{"formula": "amorphous hafnium silicon oxynitride (Si/(Hf+Si) = 0.5, N/(N+O) = 0.5)", "xc": "r²SCAN+rVV10", "remark": "a learned potential made the glass", "density [g/cm3]": 6.676, "Young's modulus [GPa]": 154, "mean cation coordination number": 4.96, "mean bond length ⟨d⟩ [Å]": 1.963, "ΔE_form [eV atom⁻¹]": -2.31}
{"formula": "Co0.58Hf0.1Nb0.09B0.23 glass", "xc": "r2SCAN meta-GGA", "remark": "a learned potential made the glass", "density [g/cm3]": 9.406, "mean bond length ⟨d⟩ [Å]": 2.488, "ΔE_form [eV atom⁻¹]": -0.127}
{"formula": "Fe0.76Co0.13Nb0.11 glass", "xc": "r2SCAN meta-GGA", "remark": "a learned potential made the glass", "density [g/cm3]": 7.987, "CN_avg": 12.7, "mean bond length ⟨d⟩ [Å]": 2.628, "ΔE_form [eV atom⁻¹]": 0.116}
{"formula": "amorphous Si0.5Hf0.4Al0.1O1.95", "xc": "r²SCAN+rVV10", "remark": "a learned potential made the glass", "density [g/cm3]": 4.974, "Young's modulus [GPa]": 86.2, "mean cation coordination number": 4.77, "mean bond length ⟨d⟩ [Å]": 1.863, "ΔE_form [eV atom⁻¹]": -3.25}